1. electron-attachment-induced fragmentation of vapor-phase MoClBr<sub>3</sub> into MoBr<sub>3</sub>⁻ and neutral Cl: CCSD(T)//ωB97X-D3(BJ) (remark: not checked against measurements; a large triples correction) E<sub>th</sub> (thermochemical, 0 K) 0.67 eV
2. gas-phase dissociative ionization e⁻ + BCl3(py) → BCl2(py)⁺ + Cl + 2 e⁻, py: pyridine: B2GP-PLYP-D3(BJ)//ωB97X-D3(BJ) (remark: not checked against measurements) E<sub>th</sub> (thermochemical, 0 K) 9.65 eV